Simulation summary

With r2SCAN+rVV10, we obtain for the (102) surface of CdZnSn2As4 in I-4 a surface energy of 0.76 J m⁻².
With r²SCAN, we obtain for the (102) surface of CuAsTeSe in P21/m a surface energy of 0.13 J m⁻².
Calculations on the (101) face of Be$_7$SiN$_6$ in P$\bar{4}$m2 with r²SCAN (remark: may be polar) yield a surface energy of 2.08 J m⁻².
Calculations on the (11$\bar{2}$3) face of lead titanate (PbTiO$_3$) in R3m with r²SCAN yield a surface energy of 0.89 J m⁻².